Computed values

trigonal PtCo4Ni3 [P3m1, trigonal] by PET-OMat-S (machine-learned potential) (remark: without LO-TO splitting) -> top zone-centre optical mode 279 cm^-1
rhombohedral Hf2PtNiSi2 [R3m, rhombohedral] by PET-OMat-S (machine-learned potential) (remark: without LO-TO splitting) -> top zone-centre optical mode 314 cm^-1
tetragonal Na2TlCl5 [I4mm, tetragonal] by PET-OMAD-S (machine-learned potential) (remark: without LO-TO splitting) -> top zone-centre optical mode 284 cm^-1
hexagonal YRu [P6_3/mmc, hexagonal] by DFT-HSE06 (remark: without LO-TO splitting) -> top zone-centre optical mode 331 cm^-1
In3Ga2N5 [I-4m2] by DFT-PBEsol (remark: without LO-TO splitting) -> top zone-centre optical mode 623 cm^-1
orthorhombic CaPdAg [Imma, orthorhombic] by DFT-PBEsol (remark: without LO-TO splitting) -> top zone-centre optical mode 239 cm^-1
tetragonal Sc2MnAgC [P4/mmm, tetragonal] by DFT (LDA) (remark: not the ground state; doubtful; without LO-TO splitting) -> top zone-centre optical mode 787 cm^-1
KSnH [P21/m] by BEEF-vdW (remark: without LO-TO splitting) -> top zone-centre optical mode 1402 cm^-1
orthorhombic InNbH5 [Imma, orthorhombic] by PET-MAD-S 1.6 (machine-learned potential) (remark: without LO-TO splitting) -> top zone-centre optical mode 1791 cm^-1
rhombohedral Sc2YSe [R3m, rhombohedral] by PET-MAD-S 1.6 (machine-learned potential) (remark: without LO-TO splitting) -> top zone-centre optical mode 234 cm^-1
rhombohedral Pb4CdSe5 [R-3m, rhombohedral] by PET-MAD-S 1.6 (machine-learned potential) (remark: without LO-TO splitting) -> top zone-centre optical mode 165 cm^-1
YScGaN3 [Imm2] by PET-OMAD-S+D3(BJ) (machine-learned potential) (remark: without LO-TO splitting) -> top zone-centre optical mode 596 cm^-1
MoIrRh3Ni3 [P-4m2] by MACE-MPA-0 (machine-learned potential) (remark: without LO-TO splitting) -> top zone-centre optical mode 199 cm^-1
tetragonal CaMgSb2 [I4/mmm, tetragonal] by SG4 (remark: without LO-TO splitting) -> top zone-centre optical mode 281 cm^-1
AuGe4P2 [C2/m] by SevenNet-0 (machine-learned potential) (remark: without LO-TO splitting) -> top zone-centre optical mode 286 cm^-1
monoclinic Ca2MgO2I2 [C2/m, monoclinic] by SevenNet-0 (machine-learned potential) (remark: without LO-TO splitting) -> top zone-centre optical mode 589 cm^-1
Sn2TiS6 [P-31m] by optPBE-vdW (remark: without LO-TO splitting) -> top zone-centre optical mode 319 cm^-1
hexagonal Fe3SiTe2 [P6_3/mmc, hexagonal] by rVV10 (remark: without LO-TO splitting) -> top zone-centre optical mode 392 cm^-1
MgLa3S [Pmmm] by DFT-PBEsol (remark: without LO-TO splitting) -> top zone-centre optical mode 335 cm^-1
rhombohedral KHI2 [R-3m, rhombohedral] by DFT-PBEsol (remark: without LO-TO splitting) -> top zone-centre optical mode 869 cm^-1
cubic LiNbRhAl [F-43m, cubic] by optB88-vdW (remark: without LO-TO splitting) -> top zone-centre optical mode 440 cm^-1
Co4Pd3Ni [Immm] by EAM (force field) (remark: without LO-TO splitting) -> top zone-centre optical mode 266 cm^-1
rhombohedral Mg2Hg3SSe4 [R3m, rhombohedral] by PET-OMat-S (machine-learned potential) (remark: without LO-TO splitting) -> top zone-centre optical mode 291 cm^-1
orthorhombic Ca2Co3NiSi4 [C222, orthorhombic] by PET-OMat-S (machine-learned potential) (remark: without LO-TO splitting) -> top zone-centre optical mode 376 cm^-1
tetragonal Zr2PtNi3Si4 [P-4m2, tetragonal] by DFT-HSE06 (remark: without LO-TO splitting) -> top zone-centre optical mode 455 cm^-1
tetragonal MnBeZn2S4 [I-42m, tetragonal] by PET-OMat-S (machine-learned potential) (remark: without LO-TO splitting) -> top zone-centre optical mode 493 cm^-1
tetragonal Ti2CrIr2NiIn2 [P-4m2, tetragonal] by DFT (LDA) (remark: without LO-TO splitting) -> top zone-centre optical mode 261 cm^-1
SnNi3S4 [P-43m] by DFT-PBEsol (remark: without LO-TO splitting) -> top zone-centre optical mode 332 cm^-1
hexagonal CaNi2Ga [P6_3/mmc, hexagonal] by DFT-PBEsol (remark: without LO-TO splitting) -> top zone-centre optical mode 277 cm^-1
monoclinic Hg3Zn2S5 [Cm, monoclinic] by Stillinger-Weber (force field) (remark: without LO-TO splitting) -> top zone-centre optical mode 442 cm^-1
rhombohedral Sn2Cd3Se3Te2 [R-3m, rhombohedral] by PET-MAD-S 1.6 (machine-learned potential) (remark: without LO-TO splitting) -> top zone-centre optical mode 152 cm^-1
tetragonal MgSn2S2Se [I4mm, tetragonal] by PET-OMAD-S (machine-learned potential) (remark: without LO-TO splitting) -> top zone-centre optical mode 303 cm^-1